DFT results

Q: What does hybrid DFT (HSE06) give for V substituting for Nb in Nb2MoNi (P4/mmm) (1 in 16) (remark: doubtful: the result may have an error that comes from the set-up or the analysis)?
A: The energy of substitution is -0.3 eV.

Task: estimate the hybrid DFT (HSE06) result for Y incorporated on the In sublattice in delafossite silver indium oxide (R-3m, rhombohedral) (1 in 7) (remark: doubtful: it includes the strain energy of another functional's geometry).
Answer: energy of substitution -5.0 eV

Task: estimate the DFT (r2SCAN) result for Au incorporated on the Li sublattice in LiPd<sub>2</sub> (Fd-3m, cubic) (1 in 8).
Answer: energy of substitution 1.0 eV

Task: estimate the PBEsol+SOC result for Sn incorporated on the Bi sublattice in SrCuBi (P-6m2, hexagonal) (1 in 8).
Answer: energy of substitution 0.1 eV